DFT results

PdCu3 on 6H-SiC(000-1) was studied in r²SCAN with HSE06 band edges (remark: this method failed its lab check), where its electron barrier equals 0.86 eV and its hole barrier equals 2.05 eV.